First-principles data

With HSE06, we obtain for a neutral Ge-site vacancy (V_Ge) in GeSi₃ (P4̄m2) (64-atom cell) (remark: doubtful) a M_tot per cell of 0.000 μ_B.
With LDA, we obtain for a neutral In-site vacancy (V_In) in calcite-type InBO₃ (40-atom cell) a M_tot per cell of 3 μ_B and a largest on-site spin moment of 0.246 μ_B.
With revPBE, we obtain for N substituting for O (site 7 of 9) in LaYO3 (P3m1) (3.7% N) (remark: doubtful) a M_tot per cell of 1 μ_B and a largest on-site spin moment of 0.580 μ_B.
Calculations on a neutral Ca-site vacancy (V_Ca) in CaLaAlO₄ (I4mm) (35-atom cell) with PBEsol (remark: doubtful: the moment doesn't fit the electron count, so bands are partly filled on this k-mesh) yield a M_tot per cell of 1.112 μ_B and a largest on-site spin moment of 0.132 μ_B.
Calculations on Fe at the Al position (Fe_Al) (site 5 of 5) in WMoAl₁₀ (P312) (1 in 40) with PBE (remark: doubtful) yield a M_tot per cell of 2.71 μ_B.
Calculations on a neutral W-site vacancy (V_W) (site 2 of 3) in W₃MoO₁₂ (P4) (32-atom cell) with PBE (remark: doubtful) yield a M_tot per cell of 6 μ_B and a largest on-site spin moment of 1.222 μ_B.
With PBE, we obtain for a neutral Zn-site vacancy (V_Zn) in MgZnO₂ (P4̄m2) (32-atom cell) a M_tot per cell of 2 μ_B and a largest on-site spin moment of 0.353 μ_B.
With PBEsol, we obtain for a neutral Al-on-Sb antisite defect (Al_Sb) in Al₃As₂Sb (I4̄m2) (30-atom cell) a M_tot per cell of 1.999 μ_B and a largest on-site spin moment of 0.141 μ_B.
With PBEsol+D3(BJ), we obtain for a neutral Zn-site vacancy (V_Zn) (site 4 of 4) in Zn₄S₃Se (P3m1) (32-atom cell) (remark: doubtful: the moment doesn't fit the electron count, so bands are partly filled on this k-mesh) a M_tot per cell of 0.768 μ_B and a largest on-site spin moment of 0.161 μ_B.
With PBEsol, we obtain for a neutral P-site vacancy (V_P) (next to 2 B) in Al₅B₂P₇ (Cm) (28-atom cell) (remark: doubtful: it relaxed to a cell whose proportions differ from the given one's by over 8%) a M_tot per cell of 0.372 μ_B and a largest on-site spin moment of 0.043 μ_B.
Calculations on a neutral P-site vacancy (V_P) (site 1 of 2) in Al₂PAs (P4̄m2) (24-atom cell) with HSE06+D3(BJ) (remark: doubtful) yield a M_tot per cell of 0.000 μ_B and a largest on-site spin moment of 0.000 μ_B.
Calculations on Cd at the Ga position (Cd_Ga) in GaAl₅As₆ (P3m1) (1 in 4) with PBEsol (remark: doubtful: the moment doesn't fit the electron count, so bands are partly filled on this k-mesh) yield a M_tot per cell of 0.556 μ_B and a largest on-site spin moment of 0.054 μ_B.
With PBE, we obtain for a neutral Ga-site vacancy (V_Ga) in calcite-type GaBO₃ (40-atom cell) a M_tot per cell of 3 μ_B and a largest on-site spin moment of 0.193 μ_B.
With PBE+D3(BJ), we obtain for a neutral P-site vacancy (V_P) (site 3 of 4) in Ga₅NP₄ (R3m) (30-atom cell) (remark: doubtful) a M_tot per cell of 0.002 μ_B and a largest on-site spin moment of 0.000 μ_B.
Calculations on Li at the Zn position (Li_Zn) in Mg₂ZnO₃ (P2/m) (1 in 8) with AM05 (remark: doubtful: the moment doesn't fit the electron count, so bands are partly filled on this k-mesh) yield a M_tot per cell of 0.869 μ_B and a largest on-site spin moment of 0.074 μ_B.
Calculations on Sb at the Ti position (Sb_Ti) in Li₄TiO₄ (Cmcm) (1 in 4) with PBE yield a M_tot per cell of 1 μ_B and a largest on-site spin moment of 0.201 μ_B.
Calculations on W at the vanadium position (W_V) in GaVC₂ (R3m) (1 in 7) with LAK (remark: doubtful) yield a M_tot per cell of 0.448 μ_B and a largest on-site spin moment of 0.078 μ_B.
With PBE, we obtain for Mn at the Ru position (Mn_Ru) (next to 1 Ge, 6 Ru and 6 Si) in Ru₄GeSi₃ (R3) (25% Mn) a M_tot per cell of 1 μ_B and a largest on-site spin moment of 1.140 μ_B.
With PBE, we obtain for a neutral Al-site vacancy (V_Al) (site 2 of 2) in β-AlF₃ (24-atom cell) a M_tot per cell of 3 μ_B and a largest on-site spin moment of 0.448 μ_B.
With PBE, we obtain for a neutral I-site vacancy (V_I) (site 2 of 2) in TlGeI₃ (Cmcm) (30-atom cell) (remark: doubtful) a M_tot per cell of 0.250 μ_B and a largest on-site spin moment of 0.019 μ_B.
Calculations on N at the O position (N_O) (site 3 of 4) in Ge₃SiO₈ (P2/m) (3.12% N) with PBE yield a M_tot per cell of 1 μ_B.
Calculations on P at the O position (P_O) (next to 1 W) in MoWO₆ (P4mm) (under +1.5% of biaxial strain in the (001) plane, 4.17% P) with LDA (remark: doubtful: the moment doesn't fit the electron count, so bands are partly filled on this k-mesh) yield a M_tot per cell of 2.041 μ_B and a largest on-site spin moment of 0.550 μ_B.
With r2SCAN, we obtain for a neutral N interstitial in Lu3InN4 (C2/m) (32-atom cell) a M_tot per cell of 1 μ_B and a largest on-site spin moment of 0.181 μ_B.
With PBE, we obtain for a neutral Zr-site vacancy (V_Zr) in HfZrO₄ (P4̄m2) (24-atom cell) a M_tot per cell of 4 μ_B and a largest on-site spin moment of 0.574 μ_B.